Simulation summary

crystal, space group, system, functional, remark, result
fluorine-terminated m-HfO₂(001) with a bridging F density of 7.6 nm⁻², -, "surface Hf atom (bonded to 4 O and 2 F, and to O of the adsorbate; 1.1 Å below the adsorbate-free surface's top heavy atom) beside adsorbed atomic O, 0.95 nm⁻² coverage", r2SCAN ΔSCF on r2SCAN+rVV10 geometries, "its lab check passed, but had no case like this; one of several forms of this termination; the surface is metastable, as it has a lower form; its calibration, in a metal, may not carry over; less sure for a transition metal in a compound", "Hf 4f7/2 BE (vs. E_vac of the adsorbate-free surface, one-point calibration to experiment) 23.06 eV"
wurtzite gallium(III) nitride, "P6₃mc, hexagonal", "defect pair of Ga-site Li and Ga-site Mg, charge -1, C1 but nearly Cs symmetry, local vibrational mode: the 4th highest of 5, in a phonon gap", r2SCAN, -, KE(defect Li)/KE(mode) 0.37; fractional contribution to the kinetic energy of the mode from one nitrogen atom located 1.95 Å from the defect lithium 0.15; fractional contribution to the kinetic energy of the mode from one nitrogen atom located 2.05 Å from the defect lithium 0.12; squared amplitude of the normalized mass-weighted eigenvector on a nearby Ga atom (larger value of 2 such atoms) 0.07; fraction of the mode's kinetic energy on a nearby Ga atom (smaller contribution of 2 such atoms) 0.07; fractional contribution to the kinetic energy of the mode from one nitrogen atom located 2.01 Å from the defect lithium 0.02
amorphous Ga-Zn-O with Ga:Zn = 2:1, -, "O atom (bonded to 3 Ga; 2.82 Å from the defect) at an O vacancy (charge +2; the missing O was bonded to 2 Ga and 1 Zn; nearest metals Ga at 2.0 Å, Ga at 2.4 Å, Zn at 2.9 Å, Ga at 3.0 Å and Zn at 3.7 Å)", r2SCAN, such values missed their lab check; a learned potential made the glass; includes a lasting rearrangement of the glass, NQCC C_Q for ¹⁷O 6.22 MHz; η (EFG) 0.13
V_W near the a-HfO₂/1L-WS₂ interface, -, "3.1 Å into monolayer WS₂ from interface 2, site bonded to 6 S", TASK, one site in one model; the carrier is trapped on other atoms nearby; the same calculation in HSE06 missed its lab check, "Et − EV (-1/-2, ML WS₂) 1.32 eV"
the reaction HCOOH* → CHOH* + O* on Ru(10-15) precovered with 1.2 chd per nm², -, "1.69 nm² cell, chd: 1,3-cyclohexadiene", harmonic transition-state theory on optB88-vdW//rev-vdW-DF2, the same calculation in rev-vdW-DF2 missed its lab check on clean surfaces' barriers, "log10(k1/s⁻¹), forward step, T = 200 °C 5.9; log10(k1/s⁻¹), forward step, T = 300 °C 7.1; log10(k1/s⁻¹), forward step, T = 400 °C 7.9; 300 °C reverse rate constant per site at unit coverages, log10(k/s⁻¹) -1.0"
"PH3 adsorbed on 4H-SiC(000-1), with one H on each top C atom", -, "coverage 1.02 per nm², intact", r2SCAN+rVV10, -, "d_min(P_ads···H_surf), nonbonded 3.11 Å; largest Δd(P-H) on adsorption 0.001 Å"
hexagonal lanthana, -, "defect pair of La-site Hf and an O monovacancy, charge 0, spin 1/2, on the O site with 4 La at a mean 2.39 Å, about Cs symmetry, nucleus: La with 7 O at 2.36 to 2.69 Å, 3.9 Å from the atom with the most spin, mean of 2 alike", HSE06, "hardly checked against measurements for such a metal; this charge is never the stable one; the orbital term is left out, and may be large; the isotropic part lacks core polarization", smallest-magnitude principal value of the ¹³⁹La hyperfine tensor 6.95 MHz; intermediate-magnitude principal value of the HFC tensor A(¹³⁹La) 7.65 MHz; principal ¹³⁹La hyperfine coupling of largest magnitude 8.49 MHz
reaction Ni(acac)* → Ni* + acac* on Al-terminated NiAl(100), -, acac: acetylacetonate, harmonic transition-state theory on RPBE//rev-vdW-DF2, the saddle is mainly another motion than the bond's breaking, "log10(k1/s⁻¹), forward step, T = 200 °C 10.4; log10(k1/s⁻¹), forward step, T = 300 °C 10.8; log10(k1/s⁻¹), forward step, T = 400 °C 11.1; 300 °C reverse rate constant per site at unit coverages, log10(k/s⁻¹) 8.6"
β-Si3N4, P63/m, "C on N's site next to Mg on Si's site, charge 0, spin 1/2, on the N site with 3 Si at a mean 1.73 Å, about C1 symmetry, nucleus: N with 3 Si at 1.73 to 1.74 Å, 2.75 Å from the atom with the most spin", HSE06, -, l = 1 component of the spin population in the atom's PAW sphere 0.036 electrons
"Si0.5Ge0.5(100)-(2×1), with one Cl on each dimer atom", -, "etch step (*Si)2SiCl2 + Cl2(g) → (*Si)SiCl3 + *SiCl (Cl2 breaking the Si-Si back bond; once the site has reacted with 1 Cl2), at the Si that starts bonded to Cl at 2.04, Cl at 2.06, Si at 2.33 and Si at 2.33 Å, whose 2.33 Å bond breaks, 1.22 nm² cell", r2SCAN+rVV10, includes the strain of a crowded layer; one random arrangement of the alloy, barrier ZPE correction (referenced to the adsorbed initial state) -0.01 eV; zero-point vibrational energy (ZPVE) contribution to the transition state energy relative to isolated reactants 0.00 eV; ΔZPE for reactant adsorption 0.01 eV; change in zero-point energy from the separated reactants to the product 0.04 eV
"Si(100)-p(2×2) buckled-dimer surface, adsorbate-free", -, "reaction TaCl5 → TaCl4* + Cl* (dissociative adsorption), 1.18 nm² supercell", r2SCAN+rVV10, -, zero-point correction to the adsorption energy of the unreacted molecule 0.01 eV; zero-point energy correction to ΔE_rxn (separated reactants → product) 0.03 eV
wurtzite aluminum nitride, -, "defect pair of Al-site Be and a N monovacancy, ground-state structure at each charge state q", DD-r2SCAN, not checked against measurements, "lowest principal value of the elastic dipole tensor for q = +1, EF = E_VBM (positive = expansive) -6.7 eV; middle eigenvalue of the elastic dipole tensor, charge state +1, EF at the valence band maximum (positive for lattice expansion) -1.9 eV; elastic dipole tensor, max. principal value (q = +1, EF at VBM, > 0 for expansion) 3.4 eV"
"near-interfacial V_O defect with one H atom added, a-HfO₂ on a-Al₂O₃", -, "z = 0.9 Å into amorphous Al₂O₃, with z = 0 at interface 1", HSE06, one site in one model; a metastable level; the glass itself may hold the carrier; this method missed its lab check, "Et − Ev (+1/0), a-HfO₂ 5.01 eV"
Mo(110) with no preadsorbed species, -, "band of the wag of H bonded to Mo and Si (one mode per cell) at the reacting site before the step SiH2* → SiH* + H* (earlier: SiH4 dissociates at its bond to H, then the fragment gives H to the face), cell area 1.1 nm²", r2SCAN+rVV10, not checked against measurements, out-of-plane IR intensity per cell 0.0 km/mol
θ-aluminum oxide, -, "defect pair of O-site N and an Al monovacancy, charge +1, spin 1/2, on the Al site with 4 O at a mean 1.77 Å and the O site with 3 Al at a mean 1.83 Å, about C1 symmetry, nucleus: Al with 6 O at 1.85 to 2.00 Å, part of the defect, 2.73 Å from the atom with the most spin", HSE06, the isotropic part lacks core polarization, smallest-magnitude principal component of A(²⁷Al) -0.97 MHz; ²⁷Al principal hyperfine constant Aii (middle in magnitude) -1.02 MHz; principal ²⁷Al hyperfine coupling of largest magnitude 1.26 MHz
subsurface interstitial Cl under the Si-terminated TaSi2(10-12) surface, -, "1.0 Cl atoms/nm², most stable site 2.15 to 4.3 Å deep", BEEF-vdW on rescaled rev-vdW-DF2 geometries, "the same calculation in rev-vdW-DF2 missed its lab check on pure metals; metastable, as a structure with a displaced host atom lies over 1 eV lower", absorption energy of chlorine with respect to gaseous HCl minus half a molecule of H₂ (negative values are exothermic) 7.27 eV